First-principles data

Cu2MgSiTe4 [I-42m] was studied in DD-RSH-CAM with spin-orbit coupling, where its calculated E_gap equals 1.59 eV.

Within r2SCAN meta-GGA, L10 PdCd is found to have a calculated E_gap of 0.00 eV.

SbP3O9 [Cc, no. 9] was studied in HSE06 hybrid DFT, where its calculated E_gap equals 6.04 eV.

Within HSE06 hybrid DFT, Hg2BeTe3 [Cc] is found to have a calculated E_gap of 1.16 eV.

Within HSE06 hybrid DFT, 1:2 ordered perovskite barium magnesium tantalate is found to have a calculated E_gap of 4.87 eV.

Within r2SCAN+rVV10, In8SbAs7 [F-43m, no. 216] is found to have a calculated E_gap of 0.00 eV.

Within HSE06 hybrid DFT, HgBeS2 [I-42d, no. 122] is found to have a calculated E_gap of 2.49 eV.

Within HSE06 hybrid DFT, Ag2ZnSiTe4 [I-42m, no. 121] is found to have a calculated E_gap of 0.96 eV.

Bi2TiO5 [Cmc21, no. 36] was studied in PBE0, where its calculated E_gap equals 4.59 eV.

YAP (yttrium orthoaluminate) was studied in r2SCAN+U, where its calculated E_gap equals 6.26 eV.

ilmenite-type magnesium metatitanate was studied in HSE06 hybrid DFT, where its calculated E_gap equals 5.37 eV. In the lab, MgTiO3 (R-3) shows a band gap of 3.7 eV (geikielite).

AgZn2GaSe4 [I-42m, no. 121] was studied in r2SCAN meta-GGA, where its calculated E_gap equals 1.27 eV.

CdZn4Se4S [R3m, no. 160] was studied in HSE06 hybrid DFT, where its calculated E_gap equals 2.22 eV.

Within HSE06 hybrid DFT, ZnGa2S4 [P-42m] is found to have a calculated E_gap of 3.17 eV.

Within HSE06 hybrid DFT, Sc2SnTe4 [R-3m, no. 166] is found to have a calculated E_gap of 0.78 eV.

Within HSE06 hybrid DFT, hexagonal Y2O2S [P-3m1] is found to have a calculated E_gap of 4.14 eV. In experiments on it, the band gap is 4.7 eV.

Within HSE06 hybrid DFT, stillwellite-type lanthanum borogermanate [P31, no. 144] is found to have a calculated E_gap of 6.13 eV.

Within r2SCAN meta-GGA, Hf2CuGa3 [Cm, no. 8] is found to have a calculated E_gap of 0.00 eV.

InF3 [R-3c] was studied in HSE06 hybrid DFT, where its calculated E_gap equals 6.46 eV. Experiment gives it a band gap of 8.2 eV.

Within QSGW, BeTe (beryllium telluride) [F-43m, no. 216] is found to have a calculated E_gap of 3.54 eV. Experimentally, it has a band gap of 2.8 eV (zinc blende, 300 K, indirect, optical reflection).

Within DD-r2SCANH with spin-orbit coupling, cubic sodium selenoantimonate is found to have a calculated E_gap of 2.39 eV.

LaZrIr [P4/nmm, no. 129] was studied in r2SCAN+D4, where its calculated E_gap equals 0.00 eV.

Within evGW0, Ga2SnTe [I-42d] is found to have a calculated E_gap of 0.59 eV.

Within HSE06 hybrid DFT, mullite-type Bi2Al4O9 is found to have a calculated E_gap of 4.19 eV.